Calculated properties

| Compound | Symmetry | Theory | Transmittance of daylight through a film 10 nm thick [%] |
|---|---|---|---|
| CaGa₄ | I4/mmm | r²SCAN | 13 |